Simulation summary

Compound & Symmetry & System & Functional & Remark & Result \\
\hline
Fe₅PtPd₂Ni₂ & #99 & Pb substituting for Pd (site 1 of 2), Pb doping level: 25% & v2-sregTM & - & density of states within about 0.4 eV of the Fermi level 0.758 states/eV per atom; spin polarisation near the Fermi level -57.58 %; net spin moment of the cell 32.68 μB; largest spin moment on one atom 2.974 μB \\
anti-ThCr2Si2-type La₂BiO₂ & - & Se substituting for O, substitution level 1/10 & DFT (LDA) & - & density of states within about 0.4 eV of the Fermi level 0.204 states/eV per atom \\
MnFeGa12 & Amm2 & - & OFR2 & - & density of states within about 0.4 eV of the Fermi level 0.373 states/eV per atom \\
Mo5RuAl2 & P-4m2 & - & DFT-HSE06 & - & density of states within about 0.4 eV of the Fermi level 0.432 states/eV per atom \\
VIr₂Co & #123 & neutral Ir on the vanadium site, 32-atom simulation cell & DFT-PBEsol & - & density of states within about 0.4 eV of the Fermi level 0.835 states/eV per atom \\
V₂Pt₉Ag & #123 & Ni substituting for Pt (site 1 of 4), substitution level 1/18 & r2SCAN+rVV10 & - & density of states within about 0.4 eV of the Fermi level 0.857 states/eV per atom; spin polarisation near the Fermi level 19.38 %; largest spin moment on one atom 1.296 μB \\
TaMo3Se6Te2 & P1 & - & rev-vdW-DF2 & - & density of states within about 0.4 eV of the Fermi level 0.381 states/eV per atom \\
ZnIr₂Sn₂ & #164 & neutral interstitial C, 30-atom simulation cell & DFT (LDA) & - & density of states within about 0.4 eV of the Fermi level 0.321 states/eV per atom \\
PtAu₂ & #139 & neutral Au interstitial, 27-atom simulation cell & optB88-vdW & doubtful & density of states within about 0.4 eV of the Fermi level 0.581 states/eV per atom \\
Ba₂Pd₆SiP & #166 & neutral P interstitial, 30-atom simulation cell & DFT-HSE06 & - & density of states within about 0.4 eV of the Fermi level 0.270 states/eV per atom \\
Ba₂Ga₃Si & #69 & Cu substituting for Si, substitution level 1/4 & optB88-vdW & - & density of states within about 0.4 eV of the Fermi level 0.566 states/eV per atom \\
Ti₃NbAl₂N₂ & #156 & Sn substituting for Ti (site 1 of 3), substitution level 1/12 & DFT-r2SCAN & - & density of states within about 0.4 eV of the Fermi level 0.408 states/eV per atom \\
La₈Ge₅Sb & #82 & neutral La interstitial, 28-atom simulation cell & vdW-DF2 & - & density of states within about 0.4 eV of the Fermi level 0.733 states/eV per atom \\
InBP2 & P3m1 & - & WC & - & density of states within about 0.4 eV of the Fermi level 0.132 states/eV per atom \\
Sr₂AgGa₄Ge₃ & #21 & - & SOGGA & - & density of states within about 0.4 eV of the Fermi level 0.302 states/eV per atom \\
Ti₅Al₂N₃ & #166 & Hf substituting for Ti (site 2 of 3), substitution level 1/20 & DFT-r2SCAN & - & density of states within about 0.4 eV of the Fermi level 0.434 states/eV per atom \\